DFT-r2SCAN predicts that Ba2SiO4 (space group P21/m) has a CBM effective mass of 0.49 m0.
DFT-r2SCAN gives SrB2S4 (space group Cccm) a CBM effective mass of 0.62 m0.
DFT-r2SCAN predicts that trigonal KP$_{2}$TeO$_{8}$ (space group P-3, #147) has a CBM effective mass of 2.50 m0.
r²SCAN+rVV10 gives rhombohedral RbGdSe$_{2}$ (space group R-3m, #166) a CBM effective mass of 0.64 m0.
r²SCAN+rVV10 predicts that orthorhombic Sr$_{2}$HgAsP (space group Cmc2$_{1}$, #36) has a CBM effective mass of 0.15 m0.
r²SCAN+U predicts that hexagonal CaMnO$_{3}$ (space group P6$_{3}$22, #182) has a CBM effective mass of 6.30 m0.
r²SCAN+U gives triclinic V$_{2}$O$_{3}$F$_{3}$ (space group P1, #1) a CBM effective mass of 3.00 m0.
r²SCAN+rVV10 gives orthorhombic K$_{2}$ZrAs$_{2}$ (space group Ibam, #72) a CBM effective mass of 1.90 m0.
r²SCAN+rVV10 gives trigonal CsBaTmCl$_{6}$ (space group P-31c, #163) a CBM effective mass of 0.54 m0.
r²SCAN+rVV10 predicts that monoclinic NbS$_{2}$I$_{2}$ (space group C2/m, #12) has a CBM effective mass of 1.00 m0.
r²SCAN+rVV10 predicts that orthorhombic Rb$_{2}$Te$_{2}$ (space group Pbam, #55) has a CBM effective mass of 1.20 m0.
DFT-r2SCAN predicts that picromerite (K$_{2}$Mg(SO$_{4}$)$_{2}$·6H$_{2}$O) has a CBM effective mass of 0.54 m0.
DFT-r2SCAN predicts that orthorhombic AgAuO$_{2}$ (space group Pmna, #53) has a CBM effective mass of 0.65 m0.
DFT-r2SCAN predicts that tetragonal Sr$_{4}$F$_{9}$ (space group I4/mmm, #139) has a CBM effective mass of 8.10 m0.
r²SCAN+rVV10 gives rhombohedral Ca$_{3}$GeCl$_{8}$ (space group R-3m, #166) a CBM effective mass of 1.10 m0.
DFT-r2SCAN predicts that NH4LuP2O7 (space group P21/c) has a CBM effective mass of 0.55 m0.